{"formula": "RhAl(110)/FE-HfO2(001) (Pca2_1)/RhAl(110) junction at zero bias (short circuit)", "case": "8 cation planes thick, CsCl-type RhAl strained to fit the film, abrupt single-domain model, polarization counted from cubic fluorite, polarized from bottom to top, with one O moved from the film's outermost layer into the electrode at the bottom interface, one per 79 Å², neutral cell, planes counted from the interface that the polarization points away from", "xc": "r²SCAN+rVV10", "remark": "not checked against measurements; an electrode reconstructed", "out-of-plane polar cation-anion offset in cation plane 2 [Å]": 0.31, "out-of-plane polar cation-anion offset in cation plane 3 [Å]": 0.32, "out-of-plane polar cation-anion offset in cation plane 4 [Å]": 0.32, "out-of-plane polar cation-anion offset in cation plane 5 [Å]": 0.33, "out-of-plane polar cation-anion offset in cation plane 6 [Å]": 0.33, "out-of-plane polar cation-anion offset in cation plane 7 [Å]": 0.34}